Calculated properties

## 2H-CSi
PET-OMat-S (machine-learned potential) results
relative total energy (P3m1 phase taken as zero): 5.93 meV atom⁻¹